DFT results

| formula | symmetry | case | theory | remark | result |
|---|---|---|---|---|---|
| W3Mo2 | I4/mmm | - | r2SCAN | doubtful | near-Fermi-level density of states (DOS, window half-width ≈ 0.4 eV) 0.483 states/eV per atom |
| RuIr3O8 | Cmmm | - | SCAN | - | near-Fermi-level density of states (DOS, window half-width ≈ 0.4 eV) 0.470 states/eV per atom |
| ZrSe3 (zirconium triselenide) | P21/m | neutral missing Se atom (site 2 of 3), periodic cell with 32 atoms | r2SCAN+rVV10 | - | near-Fermi-level density of states (DOS, window half-width ≈ 0.4 eV) 0.072 states/eV per atom |
| Ag3CuAu2In2 | Pmm2 | - | r2SCAN+rVV10 | - | near-Fermi-level density of states (DOS, window half-width ≈ 0.4 eV) 0.254 states/eV per atom |
| Li8Pt8ZnGa15 | F-43m | - | PBEsol | - | near-Fermi-level density of states (DOS, window half-width ≈ 0.4 eV) 0.232 states/eV per atom |
| Ir2PdNiSi3Ge | Pm | - | LDA | - | near-Fermi-level density of states (DOS, window half-width ≈ 0.4 eV) 0.274 states/eV per atom; mixing energy relative to Ir2PdNiSi4 and Ir2PdNiGe4 in the Pm structure 17.01 meV atom⁻¹ |
| NaTl (sodium thallide) | Fd-3m | In incorporated on the Tl sublattice, In doping level: 6.25% | PBEsol | doubtful: the k-mesh, or the interpolation on it, may be too coarse | near-Fermi-level density of states (DOS, window half-width ≈ 0.4 eV) 0.323 states/eV per atom |
| HfTaNb2C4 | P4mm | neutral Hf on the Ta site, periodic cell with 32 atoms | r2SCAN+SOC | - | near-Fermi-level density of states (DOS, window half-width ≈ 0.4 eV) 0.281 states/eV per atom |
| Hf4NbN5 | R-3m | Ta incorporated on the Hf sublattice (site 1 of 2), Ta doping level: 25% | r2SCAN | - | near-Fermi-level density of states (DOS, window half-width ≈ 0.4 eV) 0.299 states/eV per atom |
| Ni3Al2 | P4/mmm | Co incorporated on the Ni sublattice (next to 4 Al and 10 Ni), sublattice concentration 1/24 | PBEsol | - | near-Fermi-level density of states (DOS, window half-width ≈ 0.4 eV) 0.674 states/eV per atom; spin polarisation in the vicinity of the Fermi level -17.50 %; highest spin magnetic moment among all atomic sites 1.025 Bohr magnetons |
| PtSSe | P-3m1 | V substituting for Pt, 1 in 8 | LDA | - | near-Fermi-level density of states (DOS, window half-width ≈ 0.4 eV) 0.293 states/eV per atom; spin polarisation in the vicinity of the Fermi level 25.40 %; cell spin magnetic moment 1.461 Bohr magnetons; highest spin magnetic moment among all atomic sites 1.323 Bohr magnetons |
| Sn3Si5 | P3m1 | Mg incorporated on the Si sublattice (site 3 of 5), sublattice concentration 1/20 | r2SCAN+rVV10 | - | near-Fermi-level density of states (DOS, window half-width ≈ 0.4 eV) 0.122 states/eV per atom |
| ZrTi4N5 | C2/m | Pb incorporated on the Ti sublattice (site 2 of 2), sublattice concentration 1/12 | r2SCAN+rVV10 | - | near-Fermi-level density of states (DOS, window half-width ≈ 0.4 eV) 0.383 states/eV per atom |
| LaPd2Sb2 | P4/nmm | Li incorporated on the Pd sublattice (4-fold site), Li doping level: 25% | optB86b-vdW | doubtful: the average over energy may be far from the value at the Fermi level itself, and can even change the other way | near-Fermi-level density of states (DOS, window half-width ≈ 0.4 eV) 0.384 states/eV per atom |
| SnCSi6 | P-42m | - | r2SCAN | - | near-Fermi-level density of states (DOS, window half-width ≈ 0.4 eV) 0.132 states/eV per atom; mixing energy relative to SnSi3 and CSi3 in the P-4m2 structure 131.9 meV atom⁻¹ |
| 1T-platinum diselenide | P-3m1 | - | rev-vdW-DF2 | - | near-Fermi-level density of states (DOS, window half-width ≈ 0.4 eV) 0.252 states/eV per atom |
| B2 NiGa | - | Cu incorporated on the Ni sublattice, sublattice concentration 1/16 | r2SCAN | - | near-Fermi-level density of states (DOS, window half-width ≈ 0.4 eV) 0.410 states/eV per atom |
| WVS4 | P-6m2 | - | r2SCAN | - | near-Fermi-level density of states (DOS, window half-width ≈ 0.4 eV) 0.159 states/eV per atom; spin polarisation in the vicinity of the Fermi level -37.65 %; highest spin magnetic moment among all atomic sites 0.843 Bohr magnetons |
| β-tin | - | - | PBE | - | near-Fermi-level density of states (DOS, window half-width ≈ 0.4 eV) 0.515 states/eV per atom |
| Ag12Sn3Sb | Pmm2 | - | PBEsol | - | near-Fermi-level density of states (DOS, window half-width ≈ 0.4 eV) 0.251 states/eV per atom |
| ZrCo6Si5Ge | P6mm | - | RPBE | doubtful: the average over energy may be far from the value at the Fermi level itself, and can even change the other way | near-Fermi-level density of states (DOS, window half-width ≈ 0.4 eV) 0.602 states/eV per atom |
| Ti2AlGaO6 | R3 | - | PBEsol | - | near-Fermi-level density of states (DOS, window half-width ≈ 0.4 eV) 0.507 states/eV per atom; spin polarisation in the vicinity of the Fermi level 92.74 %; highest spin magnetic moment among all atomic sites 0.669 Bohr magnetons; mixing energy relative to AlGa3O6 and Ti3AlO6 in the R3 structure 88.11 meV atom⁻¹ |
| Si5C | P3m1 | P incorporated on the C sublattice, sublattice concentration 1/4 | PBE | - | near-Fermi-level density of states (DOS, window half-width ≈ 0.4 eV) 0.111 states/eV per atom |
| SnCdSe2 | P4/mmm | In incorporated on the Cd sublattice, sublattice concentration 1/8 | TPSS | - | near-Fermi-level density of states (DOS, window half-width ≈ 0.4 eV) 0.206 states/eV per atom |